{"formula": "a-SiO2 (4.1 OH/nm²)", "case": "MoO2Cl2 adsorbed on a full inhibitor layer of (dimethylamino)dimethyl(octyl)silane (bound by SiMe2(nOct)(NMe2) + H* → SiC10H23* + C2H7N; 2.8 per nm²), 1.45 nm² surface unit cell", "xc": "transition-state theory on optB88-vdW//r²SCAN+rVV10", "remark": "not checked against measurements; one patch of a glass that a learned potential made; the slab has a lower form; with estimated vibrations", "Arrhenius activation energy of molecular desorption (400 °C) [eV]": 0.70, "log10 of the rate constant of molecular desorption in s⁻¹ (250 °C)": 9.7, "log10 of the rate constant of molecular desorption in s⁻¹ (400 °C)": 11.2, "log10 of the rate constant of molecular desorption in s⁻¹ (550 °C)": 12.1}